Calculations on 99Ru Mössbauer spectroscopy of RuGdO4 in #2 with r²SCAN yield a ⟨δ⟩ relative to Ru metal of 0.04 mm/s.

With r2SCAN+rVV10, we obtain for RhTaTe4 in #31 a bare plasma frequency ωpl of 1.09 eV, an RMS Fermi velocity of 3.17 ×10⁵ m/s, a resistivity–mean free path product (ρλ) of 141 ×10⁻¹⁶ Ω m², a minimum plasma energy ħω_p of 0.66 eV, a largest principal value of ωp of 1.60 eV and an electrical resistivity times electron mean free path (ρ·λ) for transport along the best axis of 70.3 ×10⁻¹⁶ Ω m².